First-principles data

otherwise H-covered Ge(001)-2×1, band of the rock of GeH3 bonded to Ge (2 modes per cell) at the reacting site before the step GeH3* → GeH* + H2(g) (at the two atoms of one dimer (Ge-GeH3 and Ge-H)), 2.6 nm² cell by rev-vdW-DF2 (remark: not checked against measurements) → infrared intensity (per cell, field normal to the surface) 0.7 km/mol
alpha-cristobalite SiO<sub>2</sub> (101) surface carrying 4.9 × 10¹⁴ single silanols/cm², band of the Si-O stretch of OH bonded to Si and Sn (one mode per cell) at the reacting site after the step Sn-O-H* + HfCl4 → Sn-O-HfCl3* + HCl (earlier: SnCl4 binds at O-H and loses Cl as HCl, then H2O replaces the grafted group's Cl with OH, releasing HCl (three times)), 1.6 nm² cell by rev-vdW-DF2 (remark: not checked against measurements; the product may have lower forms; less sure, as it couples to atoms that were held) → infrared intensity (per cell, field normal to the surface) 14 km/mol
(111)-oriented silicon with hydrogen surface termination outside the reaction site, band of the Si-H stretch of SiH bonded to three Si (2 modes per cell) beside the reacting site before the step SiHCl3(g) → SiHCl2* + Cl* (at two neighbouring top atoms (bare Si and bare Si)), 1.2 nm² cell by DFT (PBEsol) (remark: not checked against measurements) → infrared intensity (per cell, field normal to the surface) 20 km/mol
bare Co(0001) surface, band of the Mo-Cl stretch of Cl bonded to two Co and Mo (one mode per cell) at the reacting site after the step MoCl5 → MoCl4* + Cl*, 0.8 nm² cell by rev-vdW-DF2 (remark: not checked against measurements; the product may have lower forms) → infrared intensity (per cell, field normal to the surface) 0.0 km/mol